Calculated properties

* low-density a-InGaZnO$_4$ (ρ = 5.53 g/cm³), O atom (bonded to 1 In and 2 Ga; 2.72 Å from the defect) at an O vacancy holding one H (charge -1; as H on metal; the missing O was bonded to 2 In, 1 Ga and 1 Zn; nearest metals Zn at 1.9 Å, Ga at 2.0 Å, In at 2.6 Å, In at 2.8 Å and Ga at 3.2 Å): HSE06 on r2SCAN geometries (remark: such values missed their lab check; a learned potential made the glass; metals trap two of the electrons, and in HSE06 such forms are almost never as stable as charge +1) ¹⁷O C_Q 5.64 MHz